Simulation summary

Q: What does DFT (r2SCAN) give for magnesium sulfide (MgS) (#156)?
A: The computed widest gap near the Fermi level is 4.135 eV and the computed gap between filled and empty levels is 4.135 eV.